Simulation summary

Fm-3m LaSe(100) on Fm-3m ThP(100), fit 2; r2SCAN+rVV10; work of separation 0.933 J/m²; shortest distance across 3.07 Å; contact potential -0.655 eV
Pm-3m SrTiO3(110) on R-3m Sr3V2O8(01-12); r2SCAN+rVV10 with HSE06 band edges; valence offset (film less substrate) 0.677 eV; conduction offset (film less substrate) -1.22 eV